Calculated properties

We ran DFT (r2SCAN) on an isolated [2-1-10] wire in vacuum, 0.83 nm in diameter, of tantalum disilicide [P6_222, no. 180] (Ta6Si12 per period, 18 atoms in total) and found that its fraction of bulk bonds broken in the ideal cut (bond cutoff 3.13 Å) is 33 % and its fraction of undercoordinated atoms in the ideal bulk-cut structure is 78 %.

When indium incorporated on the niobium sublattice (In_Nb) in ζ-niobium pentoxide is calculated with DD-RSH-CAM, the classical electron capture barrier for charge state -1 is 0.12 eV and the peak emission energy Eem for electron capture at charge -1 (if radiative) is 0.94 eV.

When gaseous Al(OiPr)3 (name: triisopropoxoaluminium) is calculated with binary-encounter-Bethe (BEB) theory on G0W0 levels//ωB97X-D3(BJ) (remark: not checked against measurements), the total electron ionization cross section at 12 eV is 0.737 Å², the total electron ionization cross section at 15 eV is 3.65 Å², the total electron ionization cross section at 20 eV is 11.2 Å², the total electron ionization cross section at 30 eV is 22.4 Å², the total electron ionization cross section at 50 eV is 31.9 Å² and the total electron ionization cross section at 70 eV is 34.1 Å².

When Si on C's site next to interstitial O in 4H-SiC [P63mc] (on the hexagonal site of C, net spin 0 μB at charge +2 and 1 μB at charge +1, in a metastable form at charge +1) is calculated with HISS (remark: one charge is never the lowest (negative U); such values missed their lab check), the vertical emission energy for radiative electron capture at charge state +2 is 0.73 eV, the E_opt (vertical), electron photoionization to the conduction band from charge +1 is 3.17 eV, the vertical emission energy for radiative capture of a hole by the defect in charge state +1 is 0.51 eV and the vertical optical ionization energy, hole to the valence band, initial charge state +2 is 2.95 eV.

When SiCl4 adsorbed on Si-terminated CoSi2(111) precovered with 0.7 iPr-dad per nm² (1.49 nm² cell, iPr-dad: 1,4-diisopropyl-1,4-diazabutadiene) is calculated with r²SCAN+rVV10//rev-vdW-DF2 (remark: the same calculation in rev-vdW-DF2 missed its lab check on clean surfaces; the clean surface's cell may differ in width), the adsorption energy penalty vs. the clean surface (positive = weaker binding) is -0.11 eV.

When vacancy-mediated germanium diffusion in Al3Ni2 [P-3m1, no. 164] (starting from Ge_Ni + V_Ni, lowest-energy pair with Ge moved to the Al site) is calculated with RPBE on r²SCAN geometries (remark: the same calculation in r2SCAN missed its lab check; an upper bound), the activation energy of diffusion at a fixed vacancy concentration is 2.29 eV.

When an In atom (bonded to 6 O at 2.07 to 2.45 Å) in a-InGaO (In:Ga = 1:1) (quenched sample no. 7, free of defects) is calculated with r²SCAN with semicore states (remark: such values missed their lab check, which had only other elements; a learned potential made the glass), the indium-115 quadrupolar coupling C_Q is 217 MHz.

We ran DFT-PBEsol on the band of the O-H stretch of hydrogen-bonded OH bonded to two Hf (the 3rd highest in wavenumber of 3 such; one mode per cell) at the reacting site after the step O-H* + TaCl5 → O-TaCl4* + HCl on hydroxylated monoclinic HfO2(-111) slab carrying 2.3 bridging and 2.3 terminal OH groups per square nanometer (computational cell 1.3 nm² in area) (remark: not checked against measurements; the product may have lower forms) and found that its infrared band strength per cell for out-of-plane polarisation is 30 km/mol.